Simulation summary

Compound & Symmetry & System & Method & Volumetric strain [%] \\
\hline
GaBPSb & P3m1 & at 3 GPa & DFT-PBEsol & -3.019 \\